Task: estimate the r2SCAN+rVV10 result for Hg2ZnS3 [Cc, #9].
Answer: mass per unit volume 6.70 g/cc, energy relative to competing phases 35 meV atom⁻¹ and E_coh 2.52 eV per atom